DFT results

[PET-OMat-S (machine-learned potential)] fluorite CeO₂, +4.5% shear strain between [001] and [110]: energy relative to the unstrained cell = 4.253 meV/atom, shear stress = 2.197 GPa
[HSE] Tl₂Au₂Se₃S [Amm2], -1.2% uniaxial strain along [010]: energy relative to the unstrained cell = 0.331 meV/atom, uniaxial stress, positive in tension = -0.317 GPa
[optB88-vdW] In₄N₂PAs [I4̄], +3% biaxial strain in the (001) plane: energy relative to the unstrained cell = 9.692 meV/atom, mean in-plane stress, positive in tension = 2.402 GPa
[optB88-vdW] 3R-WS₂ [R3m], -2.4% uniaxial strain along [1-100], other dimensions held: energy relative to the unstrained cell = 8.468 meV/atom, uniaxial stress, positive in tension = -6.350 GPa
[PET-OMat-S (machine-learned potential)] LiCuSc₂Se₄ [I4̄2m], +1.8% shear strain between [100] and [001]: energy relative to the unstrained cell = 0.306 meV/atom, shear stress = 0.218 GPa
[GGA-PBEsol] 15R-SiC, +1.6% uniaxial strain along [11-20]: energy relative to the unstrained cell = 3.721 meV/atom, uniaxial stress, positive in tension = 7.136 GPa
[SevenNet-0+D3(BJ) (machine-learned potential)] HgZn₃Se₂Te₂ [P3m1], +3% uniaxial strain along [11-20], other dimensions held: energy relative to the unstrained cell = 4.810 meV/atom, uniaxial stress, positive in tension = 1.874 GPa
[optB88-vdW] ordered PbSe₀.₅Te₀.₅ [R3̄m], +1.5% biaxial strain in the (0001) plane: energy relative to the unstrained cell = 2.830 meV/atom, mean in-plane stress, positive in tension = 0.880 GPa
[GGA-PBEsol] Zn4SSe3 [I-42m], +1% uniaxial strain along [001]: energy relative to the unstrained cell = 0.348 meV/atom, uniaxial stress, positive in tension = 0.525 GPa
[LDA] Hg₂Cd₃S₄Se [R3m], +3% biaxial strain in the (0001) plane, other dimensions held: energy relative to the unstrained cell = 18.70 meV/atom, mean in-plane stress, positive in tension = 3.727 GPa
[r²SCAN] NaYSeTe [I2₁2₁2₁], -0.8% biaxial strain in the (001) plane: energy relative to the unstrained cell = 0.522 meV/atom, mean in-plane stress, positive in tension = -0.286 GPa
[optB88-vdW] cubic BaF2 [Fm-3m], +0.8% biaxial strain in the (110) plane: energy relative to the unstrained cell = 0.535 meV/atom, mean in-plane stress, positive in tension = 0.749 GPa
[SevenNet-0 (machine-learned potential)] PdPt₂Bi₂ [R3̄m], -1% biaxial strain in the (0001) plane: energy relative to the unstrained cell = 1.554 meV/atom, mean in-plane stress, positive in tension = -1.150 GPa
[r²SCAN+rVV10] MgZnIn₄O₈ [F4̄3m], -0.75% uniaxial strain along [111]: energy relative to the unstrained cell = 0.436 meV/atom, uniaxial stress, positive in tension = -1.467 GPa
[r²SCAN] scheelite-type ZrSiO₄, +2.4% biaxial strain in the (001) plane: energy relative to the unstrained cell = 16.78 meV/atom, mean in-plane stress, positive in tension = 10.98 GPa
[r²SCAN] TlCdRhCl₆ [P312], -1% biaxial strain in the (10-10) plane: energy relative to the unstrained cell = 0.539 meV/atom, mean in-plane stress, positive in tension = -0.302 GPa
[MACE-MPA-0 (machine-learned potential)] Ru₂RhNiAl₄ [Pmm2], -2% uniaxial strain along [100]: energy relative to the unstrained cell = 4.300 meV/atom, uniaxial stress, positive in tension = -5.323 GPa
[r²SCAN] ordered Ba₀.₂₅Sr₀.₇₅O [Pm3̄m], +2% biaxial strain in the (001) plane: energy relative to the unstrained cell = 7.761 meV/atom, mean in-plane stress, positive in tension = 3.223 GPa
[r²SCAN+D3(BJ)] InSbS₃ [C2/m], -1% biaxial strain in the (100) plane: energy relative to the unstrained cell = 1.704 meV/atom, mean in-plane stress, positive in tension = -1.114 GPa
[SevenNet-0 (machine-learned potential)] Mo₃Cr [Immm], +1% biaxial strain in the (001) plane (remark: doubtful: it relaxed to a cell whose proportions differ from the given one's by over 8%): energy relative to the unstrained cell = 1.911 meV/atom, mean in-plane stress, positive in tension = 2.070 GPa
[PET-OMat-S (machine-learned potential)] Ga2GeTe [I-42d], +3% biaxial strain in the (001) plane, other dimensions held: energy relative to the unstrained cell = 13.80 meV/atom, mean in-plane stress, positive in tension = 2.490 GPa
[PET-OMat-S (machine-learned potential)] BaSrCdAs₂ [Cmc2₁], -2% biaxial strain in the (001) plane: energy relative to the unstrained cell = 6.089 meV/atom, mean in-plane stress, positive in tension = -1.592 GPa
[OFR2] Al₆PAs₅ [C222], +1.5% biaxial strain in the (001) plane, other dimensions held: energy relative to the unstrained cell = 4.968 meV/atom, mean in-plane stress, positive in tension = 2.452 GPa
[GGA-PBEsol] BaLaNO [R3m], +0.5% biaxial strain in the (10-10) plane (remark: doubtful: a reported test of magnetic order or of stability may not show what is said of it): energy relative to the unstrained cell = -0.262 meV/atom
[rMS-RPBEl] L10 AuCu [P4/mmm], +2% uniaxial strain along [100], other dimensions held (remark: doubtful): energy relative to the unstrained cell = 3.042 meV/atom
[PET-MAD-S 1.6 (machine-learned potential)] Ag2CdZrS4 [I-42m], -1% biaxial strain in the (100) plane: energy relative to the unstrained cell = 0.449 meV/atom, mean in-plane stress, positive in tension = -0.305 GPa
[GGA-PBEsol] ZnGeP₂ [P4̄m2], +1% biaxial strain in the (001) plane: energy relative to the unstrained cell = 1.322 meV/atom, mean in-plane stress, positive in tension = 1.291 GPa
[HSE] Mn₂Ge [P6₃/mmc], -1% biaxial strain in the (0001) plane (remark: doubtful): energy relative to the unstrained cell = 1.832 meV/atom, mean in-plane stress, positive in tension = -1.600 GPa
[GGA-PBEsol] monoclinic Y₂O₃, +1.12% shear strain between [100] and [010]: energy relative to the unstrained cell = 0.511 meV/atom, shear stress = 1.084 GPa
[PET-MAD-S 1.6 (machine-learned potential)] AgAlS₂ [P3m1], -3% biaxial strain in the (0001) plane: energy relative to the unstrained cell = 17.52 meV/atom, mean in-plane stress, positive in tension = -5.423 GPa
[GGA-PBEsol] Ag4AuSn [C2], -2.4% uniaxial strain along [001] (remark: doubtful): energy relative to the unstrained cell = 3.142 meV/atom
[r²SCAN+SOC] CsRbTeF₆ [P3], +1% biaxial strain in the (0001) plane, other dimensions held: energy relative to the unstrained cell = 0.697 meV/atom, mean in-plane stress, positive in tension = 0.581 GPa